Simulation summary

When the 193Ir Mössbauer spectrum of ScIr4Al3 (space group P4/mmm) is calculated with DFT-r2SCAN, the Mössbauer quadrupole splitting of iridium is -0.50 mm/s, the electric field gradient (EFG) Vzz at iridium nuclei is -3.17 ×10²¹ V/m² and the quadrupole asymmetry parameter for iridium is 0.31.
When Ba2CaIr (space group Immm) is calculated with r2SCAN+rVV10, the electric field gradient (EFG) Vzz at iridium nuclei is 11.7 ×10²¹ V/m², the quadrupole asymmetry parameter for iridium is 0.30, the Ir NQCC (absolute value) is 232 MHz and the position of the highest-frequency peak in the iridium NQR spectrum is 118 MHz.